Computed values

| compound | space group | case | functional | remark | result |
|---|---|---|---|---|---|
| Li2Ge2S3 | C2/m, No. 12 | - | MS2 | - | calculated smallest direct gap 1.257 eV |
| SnZrO3 | Amm2, No. 38 | - | HSE06 | - | calculated smallest direct gap 3.371 eV; median energy of the optical transitions 7.779 eV |
| Pb6S2SeTe3 | Pmmm, No. 47 | -1.5% biaxial strain in the (001) plane | HSE06 | - | calculated smallest direct gap 0.326 eV; energy relative to the unstrained cell 4.250 meV/atom; mean in-plane stress, positive in tension -1.482 GPa |
| C10H8I2F2N2Pt | P-1, No. 2 | at 0.5 GPa | LDA | - | calculated smallest direct gap 1.815 eV |
| Mg3Hg4Se2Te5 | R3m, No. 160 | +0.8% uniaxial strain along [0001] | HSE06 | - | calculated smallest direct gap 0.547 eV; energy relative to the unstrained cell 0.349 meV/atom; uniaxial stress, positive in tension 0.440 GPa |
| FeGaO4 | I4_1md, No. 109 | +0.8% biaxial strain in the (001) plane | HSE06 | - | calculated smallest direct gap 1.159 eV; largest spin moment on one atom 2.637 μB |
| strontium peroxide (SrO2) | C2/c, No. 15 | +0.75% shear strain between [010] and [001] | r²SCAN | - | calculated smallest direct gap 3.850 eV |
| Sn2GeZnS4 | Pm | - | rev-vdW-DF2 | - | calculated smallest direct gap 0.821 eV |
| Sb2TeO6 | Cmce | - | TASK | - | calculated smallest direct gap 1.763 eV |
| ordered GeS0.5Te0.5 | R3m, No. 160 | -1.5% biaxial strain in the (0001) plane | optB88-vdW | - | calculated smallest direct gap 0.867 eV |
| C3H12GaN | R3m | at 4 GPa | r²SCAN+D4 | - | calculated smallest direct gap 6.121 eV |
| C4H3N3 | Pc, No. 7 | at 6 GPa | rVV10 | - | calculated smallest direct gap 4.096 eV |
| ZrPt2S4Te2 | C2/m, No. 12 | - | rev-vdW-DF2 | doubtful: the gap is so narrow that the bands may be crossed or inverted | calculated smallest direct gap 0.181 eV |
| C10H10Cl2CdN6O2 | P-1, No. 2 | at 2 GPa | HSE06+D3(BJ) | - | calculated smallest direct gap 3.645 eV |
| Na4Al4As3P | P1, No. 1 | - | PBEsol | - | calculated smallest direct gap 0.666 eV |
| Cs2RbKCd4P4 | C2/m | - | HSE06 | - | calculated smallest direct gap 1.006 eV |